[r²SCAN+rVV10] triclinic AlMnCd3Ag5Ge2Te6Se6 (space group P1): ΔE_f = -0.35 eV atom⁻¹
[DFT (r2SCAN)] monoclinic Re4Zn3Si5O6N10 (space group Cm), no spin: ΔE_f = -1.15 eV atom⁻¹
[DFT (r2SCAN)] orthorhombic Ga9Pt2Y3 (space group Immm): ΔE_f = -0.76 eV atom⁻¹
[r²SCAN+rVV10] tetragonal TcZn2CdMg12Te16 (space group I-42m): ΔE_f = -0.81 eV atom⁻¹
[r²SCAN+rVV10] orthorhombic ZnCs2Te2 (space group Ibam): ΔE_f = -1.08 eV atom⁻¹
[DFT (r2SCAN)] monoclinic AlAu6Li5 (space group P2/m): ΔE_f = -0.54 eV atom⁻¹
[r²SCAN+rVV10] triclinic ordered CsSbTe0.25S1.75 (space group P-1): ΔE_f = -0.85 eV atom⁻¹
[DFT (r2SCAN)] orthorhombic Y4KGe5 (space group Cmcm): ΔE_f = -0.79 eV atom⁻¹
[DFT (r2SCAN)] linnaeite (Co3S4): ΔE_f = -0.54 eV atom⁻¹ [expt.: formation enthalpy = -359.2 kJ/mol (298 K)]
[r²SCAN+rVV10] rhombohedral Cs2S (space group R-3m): ΔE_f = -1.10 eV atom⁻¹ [expt.: Cs2S (Pnma): formation enthalpy = -360 kJ/mol (298 K)]
[DFT (r2SCAN)] triclinic Au7NiCa4 (space group P1): ΔE_f = -0.68 eV atom⁻¹
[DFT (r2SCAN)] cubic Bi8Rh7Zr8 (space group F-43m): ΔE_f = -0.75 eV atom⁻¹
[DFT (r2SCAN)] monoclinic Ti8As2S9 (space group C2/m): ΔE_f = -1.46 eV atom⁻¹
[DFT (r2SCAN)] orthorhombic Sn6PtY2 (space group Cmmm): ΔE_f = -0.58 eV atom⁻¹
[DFT (r2SCAN)] Sc2Hf8Sn2N9 (space group R-3m): ΔE_f = -1.71 eV atom⁻¹
[DFT (r2SCAN)] triclinic ZrAl2BaO6 (space group P-1): ΔE_f = -3.43 eV atom⁻¹